DFT results

germanium(IV) bromide (C2/c, no. 15) / HSE06+D3 / electron effective mass 0.97 m0
Ti8Cr (I4/mmm, no. 139) / rVV10 / calculated energy gap 0.00 eV